r²SCAN+rVV10 gives NaLiSc2Te4 in R-3m a density of 4.83 g/cm³, an energy above the convex hull of competing phases of 9 meV per atom and a cohesion energy of 4.04 eV per atom.
r²SCAN+U gives La<sub>2</sub>WO<sub>6</sub> in P2<sub>1</sub>2<sub>1</sub>2<sub>1</sub>, orthorhombic a density of 6.69 g/cm³ and an energy above the convex hull of competing phases of 20 meV per atom.
r2SCAN gives Tl<sub>3</sub>VO<sub>4</sub> in P6<sub>3</sub>, hexagonal a density of 7.03 g/cm³, an energy above the convex hull of competing phases of -42 meV per atom and a cohesion energy of 4.47 eV per atom.
r2SCAN gives Sc9Os6Te2 in P4mm a density of 8.60 g/cm³, an energy above the convex hull of competing phases of 69 meV per atom, a cohesion energy of 5.84 eV per atom and a DOS(E<sub>F</sub>) of 0.56 per eV per atom.